Calculated properties

r²SCAN run on Mn1 Pt1 Ti2 (Fm-3m, No. 225) finished: site moments (Ti) = -0.74 μB, site moments (Mn) = 2.86 μB, site moments (Pt) = 0.18 μB
r²SCAN run on Cu1 La3 Ni3 (Cmcm, No. 63) finished: electrons per atom (filled shells, La 5d) = 2.5, band centre from the Fermi level (filled shells, La 5d) = -2.10 eV, electrons per atom (filled shells, La 4f) = 0.2, band centre from the Fermi level (filled shells, La 4f) = -1.72 eV, electrons per atom (filled shells, Ni 3d) = 8.9, band centre from the Fermi level (filled shells, Ni 3d) = -1.86 eV
r²SCAN run on Co1 In1 Sn3 (C2/m, No. 12) finished: resistivity times mean free path along worst axis = 21.0 ×10⁻¹⁶ Ω m²
r²SCAN+rVV10 run on Cl4 Li1 Pt1 (C2/c, No. 15) finished: hole mass (along b) = 4.6 m_e, hole mass (at 6° from the normal to the ab plane) = 22 m_e
r²SCAN+SOC run on Br6 Pb1 Rb2 (Fm-3m, No. 225) finished: r2SCAN gap with the coupling = 0.35 eV
r²SCAN run on Y1 Zr3 (Cmcm, No. 63) finished: formation energy = 0.08 eV/atom
r²SCAN run on Cd1 Cl1 O15 Rb4 V5 (P4, No. 75) finished: field gradient Vzz (Cl) = 9.15 ×10²¹ V/m², field gradient's asymmetry (Cl) = 0.00, quadrupole coupling size (Cl) = 18.1 MHz, highest NQR line (Cl) = 9.04 MHz
r²SCAN run on Ba4BiSbO8 (Cmmm) finished: mean Bader charge (Ba) = 1.55 e, mean Bader charge (Bi) = 1.93 e, mean Bader charge (Sb) = 2.97 e, mean Bader charge (O) = -1.39 e